Simulation summary

ZrPd₃Si₃ [Cmcm] / r²SCAN / average Bader charge of Zr: 1.56 e / average Bader charge of Pd: -0.60 e / average Bader charge of Si: 0.08 e
Ni₃Pt₂ [Pm] / r²SCAN (remark: metallic, and in good metals electrons carry most of the heat) / bulk/shear modulus ratio: 2.39 / longitudinal wave speed c_L: 4.78 km s⁻¹ / sound velocity v_T (shear mode): 2.48 km s⁻¹ / mean sound speed: 2.77 km s⁻¹ / characteristic Debye temperature Θ: 353 K / κ_L,min: 0.99 W m⁻¹ K⁻¹
Sr₂AlZrS₅ [Cmc2₁] / r²SCAN / density of states at the Fermi level: 0.25 per eV per atom
LaMgFeAl2 [P4/mmm] / r²SCAN / cell volume per atom: 21 Å³/atom
Rb₂AgPdF₆ [Fm3̄m] / r²SCAN / nearest-neighbour Pd–F distance: 2.07 angstrom / nearest-neighbour Ag–F distance: 2.27 angstrom / nearest-neighbour Rb–F distance: 3.07 angstrom
NaCoNiAs₂ [I4̄m2] / r²SCAN / nearest-neighbour Co–As distance: 2.33 angstrom / nearest-neighbour Ni–As distance: 2.33 angstrom / nearest-neighbour Na–As distance: 3.11 angstrom
TaV₄Sb₄ [I4/m] / r²SCAN / average Bader volume of Ta: 17.6 Å^3 / average Bader volume of V: 12.2 Å^3 / average Bader volume of Sb: 28.2 Å^3
TiTa2Al [P4/mmm] / r²SCAN / PDOS(E_F) of titanium 3d orbitals per eV per atom of Ti: 1.52 / PDOS(E_F) of tantalum 5d orbitals per eV per atom of Ta: 0.96 / PDOS(E_F) of aluminum 3p orbitals per eV per atom of Al: 0.27
caesium hydrogen monofluorophosphate (CsHPO₃F) [P1̄] / HSE06 / theoretical bandgap energy: 7.2 eV
Mg₅In₄Al [P4/mmm] / r²SCAN / electric field gradient (EFG) V_zz at aluminum nuclei: 0.21 ×10²¹ V/m² / (V_xx − V_yy)/V_zz at the Al site: 0.00 / magnitude of C_Q(Al): 0.749 MHz / highest ν_NQR(Al): 0.225 MHz
HfNi₄P₂ [P4₂/mnm] / r²SCAN / interband imaginary permittivity ε″ at 3 eV: 11 / interband imaginary permittivity ε″ at 5 eV: 8.3
C₁₈H₁₄O₂ [P1̄] / r2SCAN+rVV10 / ΔH_f: -0.1 eV/atom